- tetragonal calcium bismuth oxide (Ca$_{11}$Bi$_{2}$O$_{11}$) (I4/mmm): r2SCAN meta-GGA width of the clear window above the lowest plasmon 0.00 eV, width of the hyperbolic range of photon energy 1.96 eV, chroma C* 36, lightness L* 68, redness a* 9, yellowness b* 35